First-principles data

Q: What does DD-PBE0 on HSE06 geometries give for a complex of gallium-site iron and oxygen-site sulfur in β-Ga2O3 (space group C2/m) (charge +2, spin 5/2, on the O site with 3 Ga at a mean 1.91 Å and the Ga site with 6 O at a mean 2.00 Å, about C1 symmetry, nucleus: S with 1 O at 1.67 Å, 2 Ga at 2.25 to 2.37 Å and 1 Fe at 2.63 Å, part of the defect, 2.63 Å from the atom with the most spin)?
A: The ³³S nuclear quadrupole coupling constant is -55.2 MHz and the spin density integrated over the atom's Voronoi cell is 0.050 electrons.

Q: What does ωB97M-V/SMD//B3LYP-D4 give for the rupture of the Zr–O linkage of Zr(OSiH3)2(OH)–OSiH3 (a molecular model of zirconium silicate) on reaction with HCl in water (3 further explicit waters, etchant at 1 mol/L, its parts already together, a path on which the metal first binds the new group) (remark: this method missed its lab check; includes the metal's uptake of water; the metal may hold too few waters; forms with a further bridge, which can be much lower, were left out)?
A: The ΔG of the reactant complex vs. separated reactants (25 °C) is -72.0 kJ/mol, the Gibbs free energy of the first transition state (Zr-Cl bond formation) relative to the separated reactants at 25 °C is -35.9 kJ/mol, the Gibbs free energy at 25 °C of intermediate Int1 (after the metal binds a new ligand other than water, before bond cleavage) referenced to the infinitely separated reactants is -71.5 kJ/mol, the ΔG‡ of TS2 (3 H transfers) measured from the separated reactants at 25 °C is -20.6 kJ/mol, the Gibbs energy of the 2nd intermediate with respect to the infinitely separated reactants at 25 °C (bond retained, new group other than water coordinated to the metal) is -39.9 kJ/mol and the ΔG(TS3, Zr–O cleavage) vs. separated reactants at 25 °C is -19.4 kJ/mol.

Task: estimate the RPBE//rev-vdW-DF2 result for MoOCl3 adsorbed on Mo(110) with a precoverage of 3.6 C2H5 nm⁻² (1.12 nm² cell) (remark: the same calculation in rev-vdW-DF2 missed its lab check on clean surfaces; it may split as it lands; an adsorbed state may be short-lived).
Answer: change in adsorption energy relative to the clean surface (positive = weaker binding) 1.14 eV

Q: What does LAK ΔSCF on r2SCAN geometries give for a Zn atom (with a share of the trapped electrons; neighbours O at 1.94, 2.02 and 2.20 Å; nearest metal Ga at 2.60 Å; 1.49 Å from the defect) at an O vacancy (charge 0; the missing O was bonded to 1 Ga and 3 Zn; nearest metals Zn at 1.5 Å, Ga at 1.7 Å, Zn at 2.2 Å, Zn at 2.2 Å and Zn at 3.3 Å) in amorphous Ga-Zn-O with Ga:Zn = 1:2 (remark: not checked against measurements; a learned potential made the glass)?
A: The Zn 2p binding energy relative to the average for zinc in the defect-free film is -0.10 eV.

Task: estimate the RPBE on r2SCAN geometries result for Na_Ni in a-Ni50Ta50 (mean over sites) (remark: not checked against measurements; a learned potential made the glass; only 2 sites gave a value).
Answer: substitution energy relative to bulk Na and bulk Ni 3.71 eV

Task: estimate the rev-vdW-DF2//r2SCAN+rVV10 result for the reaction O-H* + InEt3 → O-InEt2* + C2H6 (first ligand exchange) on hydroxylated α-Al2O3(0001), with 15.3 bridging OH per nm² (1.37 nm² cell) (remark: not checked against measurements).
Answer: binding energy of the reactant to the surface (negative if bound) -1.21 eV, energy of the separated products relative to the separated reactants -1.65 eV, energy change on going from infinitely separated reactants to surface-bound products, before any desorb -1.92 eV and gaseous product desorption energy 0.27 eV

Q: What does HSE06-D3(BJ)//r2SCAN+rVV10 give for the etch step (*Si)(*SiF)SiF2 + H2O(g) → (*Si)SiF2(OH) + *SiHF (H2O breaking the Si-Si chain bond; once the site has reacted with 1 F2) on Si(110), with one F on each top Si atom (1.25 nm² cell) (remark: r2SCAN+rVV10 missed its lab check on barriers)?
A: The barrier height ΔE‡ above the adsorbed pre-reaction complex is 1.67 eV, the TS energy relative to isolated reactants is 1.25 eV and the reverse activation energy is 1.94 eV.

Q: What does DFT (LDA) give for layered hexagonal (held flat) AlN with Zn on 8.33% of the cation sites and Ti on 8.33% of the cation sites (clamped to the wurtzite phase's (0001) plane at +3% biaxial strain, one quasi-random Al40Zn4Ti4N48 cell) (remark: not checked against measurements)?
A: The relative energy (wurtzite film = 0) is 129.0 meV per formula unit.

Q: What does HSE06-D3(BJ)//r2SCAN+rVV10 give for the reaction La(CF3COO)2* + Cl* → La vacancy + LaCl(CF3COO)2(g) at a top La atom (originally bonded to 8 Cl) on LaCl3(10-10) slab (1.96 nm² cell) (remark: not checked against measurements)?
A: The etch product desorption energy is 5.11 eV.

Task: estimate the DFT (r2SCAN) result for Al replacing Si at the CoSi2(111)/w-AlN(000-1) coincidence interface (Si-terminated CoSi2, N-terminated AlN) (substituting on the most compressed Si site, one solute atom per 1.10 nm², matched at 9:13 surface cells, rotated by 13.9°, AlN strained by 0.7% and 0.7%) (remark: not checked against measurements; an idealized interface, with no sites tried inside the AlN).
Answer: E_seg vs. substitutional solute in bulk CoSi2 (E_seg < 0: segregation favored) 0.02 eV

Q: What does LAK on r2SCAN geometries give for a Zn atom (bonded to 3 O and 1 H; to 4 O without the defect; 1.73 Å from the defect) at an O vacancy holding one H (charge +1; as H on metal; the missing O was bonded to 1 In and 2 Zn; nearest metals Zn at 1.7 Å, Zn at 1.9 Å, In at 2.2 Å, Zn at 3.3 Å and Zn at 3.5 Å) in amorphous In-Zn oxide (In:Zn = 1:1) (remark: such values missed their lab check; a learned potential made the glass)?
A: The ⁶⁷Zn quadrupole coupling constant (C_Q) is -8.9 MHz.

Task: estimate the r2SCAN+rVV10 result for the etch step I(g) → I (on its neighbour Ge), with the surface's Ge-Ge parted (the first reaction of I• near the Ge-Ge back bond of (*Ge)GeI3; once the site has reacted with 2 HI) on Ge(111), with one H on each top Ge atom (1.25 nm² cell) (remark: not checked against measurements; without the halogen atom's spin-orbit coupling).
Answer: adsorption energy E_ads prior to reaction, with negative values for exothermic adsorption -0.68 eV

Q: What does r2SCAN-D4//ωB97X-D3(BJ) give for the gas-phase ion-pair formation e⁻ + SeCl(NEt2) → SeCl⁻ + NEt2⁺ (rearranged) + e⁻ (remark: not checked against measurements)?
A: The 0 K thermochemical limit for the reaction is 5.09 eV.

Q: What does r2SCAN+rVV10 give for the reaction O-AlCl2* + N2H4 → O-AlCl(NHNH2)* + HCl (co-reactant's ligand exchange; following O-H* + AlCl3 → O-AlCl2* + HCl; the grafted Al is bonded to one O and one OH of the surface) on (101)-oriented alpha-cristobalite SiO2 with a silanol number of 4.9 OH/nm2 (all single silanols) (1.63 nm² cell) (remark: includes a rearrangement of the surface)?
A: The zero-point correction to the adsorption energy of the unreacted molecule is 0.09 eV.

Task: estimate the r2SCAN+rVV10 result for a surface O atom (bonded to O and 4 La; 2.2 Å below the adsorbate-free surface's top heavy atom) beside reacted ClF3 (split into ClF (on La) and 2 × F (on La)) on clean hexagonal La2O3(0001) (coverage 0.83 per nm²) (remark: other products may be lower).
Answer: bond distance R(O–O) 1.48 Å, d_min(O–La) 2.60 Å and maximum O–La bond length 2.86 Å

Q: What does DFT (r2SCAN) give for Mo substituting for Al at the (112)[1-10] symmetric tilt grain boundary in θ-CuAl2 (substituting for Al 0.9 Å from the boundary plane, one solute atom per 0.83 nm²) (remark: not checked against measurements)?
A: The E_seg vs. substitutional solute in bulk CuAl2 (E_seg < 0: segregation favored) is -0.74 eV.

Q: What does DFT (r2SCAN) give for an O atom (bonded to 1 Ga and 3 Zn; 3.15 Å from the defect) at interstitial H (charge +1; as a hydroxyl; nearest metals Zn at 2.4 Å, Zn at 2.5 Å, Zn at 2.5 Å, Zn at 2.6 Å and Zn at 2.8 Å) in amorphous Ga-Zn-O with Ga:Zn = 1:5 (remark: such values missed their lab check; a learned potential made the glass; includes a lasting rearrangement of the glass)?
A: The C_Q(¹⁷O) is 3.73 MHz and the quadrupolar asymmetry is 0.65.

Task: estimate the transition-state theory with Eckart tunneling on ωB97M-V//ωB97X-D3(BJ) result for the homogeneous gas reaction SiCl(CH3)3 + GeH2 → CH3GeH2SiCl(CH3)CH3 (bond insertion) (remark: this method missed its lab check on rates; may be far slower at low pressure).
Answer: log10 k at 100 °C (high-pressure limit, k in cm³ molecule⁻¹ s⁻¹) -26.3, log10 k at 200 °C (high-pressure limit, k in cm³ molecule⁻¹ s⁻¹) -23.7, log10 k at 300 °C (high-pressure limit, k in cm³ molecule⁻¹ s⁻¹) -22.0 and log10 k at 400 °C (high-pressure limit, k in cm³ molecule⁻¹ s⁻¹) -20.8

Q: What does r2SCAN+rVV10 give for the reaction Si-O + H2S → Si-SH + H-O of one molecule with one Si-O bond in organosilicate glass (SiCOH) with one methyl group to three Si (modelled as Si30C10O55H30) (at one 1.6 Å bond picked as typical, with the attacked Si bonded to 4 O, and the leaving O to 2 Si at an angle of 145° to the bond, in the product) (remark: the glass is a bond-switching model)?
A: The Bader atomic charge Q of the attacked silicon centre is 3.13 e, the AIM charge on the departing oxygen atom is -1.49 e, the Bader charge q of the S from the incoming molecule is -0.65 e and the AIM charge on the hydrogen atom being transferred is 0.66 e.

Q: What does hybrid DFT (HSE06) give for an added S atom (bonded to 1 H at 1.34 Å and 2 Si at 2.27 to 2.42 Å; 1.3 Å into the amorphous SiO2 from the interface at the Si face (0001) of 4H-SiC) at a Si dangling bond (backed by three C) with added SH (charge 0; 0.8 Å into the amorphous SiO2 from the interface at the Si face (0001) of 4H-SiC) in a stack of SiO2 on the polar faces of 4H-SiC (remark: one small model of the interface)?
A: The IAO partial charge on S in the ground state is -0.13 e.

Q: What does hybrid DFT (HSE06) give for titanium-site iridium in rutile TiO2 (space group P4_2/mnm) (charge +1, spin 1, about D2h symmetry, nucleus: O with 3 Ti at 1.94 to 1.98 Å, 4.57 Å from the atom with the most spin, mean of 8 alike)?
A: The ¹⁷O principal hyperfine coupling constant (smallest in magnitude) is 0.13 MHz, the intermediate-magnitude principal value of the ¹⁷O hyperfine tensor is 0.18 MHz, the ¹⁷O HFC principal value Aii (greatest in magnitude) is -0.91 MHz and the core contribution to the ¹⁷O Fermi contact term is 0.24 MHz.

Task: estimate the RPBE molecular dynamics result for one impact of a neutral 25 eV He atom on uncovered W(100) substrate (incident along the normal, on a line that passes 0.55 Å from W at the top and 1.49 Å from W 1.5 Å below the top, slab at 0 K) (remark: not checked against measurements; the slab relaxed to another structure in this functional; one trajectory, not a mean).
Answer: number of target bonds broken and not re-formed 0.00

Q: What does r2SCAN+rVV10 give for Ca-doped wurtzite ZnO with Ca on 25% of cation sites ((0001) film at +2% biaxial strain, one quasi-random Zn36Ca12O48 cell, lowest unconstrained path found for polarization reversal in 48 formula units) (remark: not checked against measurements)?
A: The ΔEsw (switching barrier) is 34.6 meV per formula unit.

Q: What does r2SCAN ΔSCF give for an O atom (neighbours In at 2.05 Å (which has 5 O), In at 2.08 Å (5 O), In at 2.09 Å (5 O)) in amorphous In-Zn oxide (In:Zn = 5:1) (defect-free, quenched sample 4) (remark: not checked against measurements; a learned potential made the glass)?
A: The O 1s binding energy relative to the average for oxygen in the defect-free film is 0.24 eV.

Task: estimate the r2SCAN+rVV10 result for C2H4 on the bare GaAs(110) surface (coverage 0.74 per nm², intact).
Answer: deformation energy of the surface 0.13 eV, adsorbate distortion energy 0.02 eV, ΔE_int of the deformed adsorbate and slab -0.67 eV, E_ads,nl (nonlocal dispersion part of the adsorption energy) -0.19 eV, adsorption-induced change in zero-point energy 0.06 eV and highest normal-mode wavenumber of the adsorbate in the harmonic approximation 3214 cm-1

Q: What does rev-vdW-DF2 give for Ni(Me-amd)2 adsorbed on Ni/Si-terminated NiSi(111) precovered with 3.9 I per nm² (1.54 nm² cell, Me-amd: N,N'-dimethylacetamidinate) (remark: the surface itself rearranges; the layer rearranges into a higher form than its reference, and a lower one may exist; an adsorbed state may be short-lived; it may split as it lands)?
A: The d_max(Ni-N) within the adsorbate is 2.30 Å.

Q: What does DFT (r2SCAN) give for an O atom (bonded to 2 In and 1 Zn; 3.25 Å from the defect) at interstitial H (charge -1; as a hydroxyl; nearest metals Ga at 2.4 Å, In at 2.8 Å, Zn at 2.9 Å, Zn at 3.0 Å and Ga at 3.6 Å) in amorphous InGaZnO_x (In/Ga/Zn molar ratio 3/2/1) (remark: such values missed their lab check; a learned potential made the glass; it may ionize in a larger cell; metals trap two of the electrons, and in HSE06 such forms are almost never as stable as charge +1; includes a lasting rearrangement of the glass)?
A: The C_Q(¹⁷O) is 5.82 MHz and the quadrupolar asymmetry is 0.14.

Task: estimate the r2SCAN+rVV10 result for the etch step (*Si)Si(OH)3 + H2O(g) → *SiH + Si(OH)4(g) (H2O breaking the last Si-Si back bond; once the site has reacted with 2 H2O) on (100)-oriented Si0.5Ge0.5 with a 2×1 surface whose dimer atoms each carry one H (at the Si that starts bonded to O at 1.63, O at 1.64, O at 1.64 and Si at 2.35 Å, whose 2.35 Å bond breaks, 1.22 nm² cell) (remark: this method missed its lab check on barriers; one random arrangement of the alloy).
Answer: barrier height ΔE‡ above the adsorbed pre-reaction complex 1.31 eV and TS energy relative to isolated reactants 0.86 eV

Task: estimate the HSE06 on r2SCAN geometries result for Ta_Si at the Si core of the 90° Shockley partial dislocation in SiC (space group F-43m) (Burgers vector 1/6⟨112⟩, line along ⟨110⟩, glide plane (111), core structure: glide set, with the double-period reconstruction, one defect per 12.3 Å of line) (remark: not checked against measurements).
Answer: thermodynamically stable defect charge state at the core, midgap Fermi level 1 e, ground-state charge of the defect in bulk material away from the dislocation, EF at the middle of the band gap 1 e and charge transition level ε(+1/0) at the dislocation core, relative to the bulk VBM 2.02 eV

Q: What does B2GP-PLYP-D3(BJ)//ωB97X-D3(BJ) give for the gas-phase dissociative ionization e⁻ + ScCp2(SH) → ScCp2 + SH⁺ + 2 e⁻ (remark: not checked against measurements)?
A: The 0 K thermochemical limit for the reaction is 14.30 eV.

Q: What does DFT (r2SCAN) give for an O atom (bonded to 1 In and 3 Zn; 3.24 Å from the defect) at an O vacancy with one H 2.8 Å away (charge -1; as H on metal; the missing O was bonded to 3 In; the metals nearest to the vacant site are In at 1.4 Å, Zn at 2.0 Å, Zn at 2.4 Å, In at 2.5 Å and Zn at 3.2 Å) in amorphous In-Zn-O with In:Zn = 2:1 (remark: not checked against measurements; a learned potential made the glass; the structure isn't a minimum in HSE06; it may ionize in a larger cell; metals trap two of the electrons, and in HSE06 such forms are almost never as stable as charge +1; without the cell's charged background, about 0.2 eV higher per unit of positive charge; with the core hole its sign may differ)?
A: The initial-state contribution to the O 1s binding energy shift from the average over O atoms in the defect-free film is 0.44 eV and the defect-induced initial-state shift in the O 1s binding energy of the same atom is 0.13 eV.

Task: estimate the DFT (r2SCAN) result for wurtzite CdSe (P63mc) with Br on 1.39% of the Se sites (2.4×10²⁰ cm⁻³) (periodic array of neutral dopants, at the undoped r2SCAN+rVV10 lattice, no spin-orbit coupling) (remark: not checked against measurements).
Answer: electron–dopant coupling strength (RMS matrix element × cell volume, Δk = 0.30 Å⁻¹, 0.56 eV from the CB edge) 99 eV Å³